| formula | space group | case | functional | remark | result | observed |
|---|---|---|---|---|---|---|
| MgCu₂SiSeTe₃ | Cm | - | PBEsol | without LO-TO splitting | highest optical phonon frequency at Γ 366 cm⁻¹ | - |
| Ba₂ZrPbO₆ | I4/m | - | PBEsol | - | volumetric mass density 7.401 g/cc; nearest-neighbor distance averaged over all atoms 2.229 Å; cell parameter a 5.943 Å; length of lattice vector c 8.500 Å; average Pb-site bond length (6 nearest neighbors) 2.168 Å | - |
| stannite Cu₂HgGeS₄ | I-42m | uniaxially strained by -1.5% along [110] | TASK | - | theoretical energy gap 0.77 eV | unstrained Cu2HgGeS4 (high-temperature orthorhombic, Pmn21): band gap = 1.6 eV |
| Ti3Sn | Pm-3n | - | PBEsol | - | density of states within about 0.2 eV of the Fermi energy 1.642 states/eV per atom | - |
| Mo₂Si | I4/mcm | - | LDA | - | formation energy -0.34 eV atom⁻¹ | - |
| TaW₂C₂ | Immm | - | SevenNet-l3i5 (machine-learned potential) | - | compression modulus 291 GPa | - |
| TiNiGe | P4/nmm | - | PET-OMat-S (machine-learned potential) | without LO-TO splitting | highest optical phonon frequency at Γ 288 cm⁻¹ | - |
| ZrAg₂ | I4/mmm | - | PET-OMAD-S (machine-learned potential) | - | mean atomic volume 18.3 Å³ per atom | - |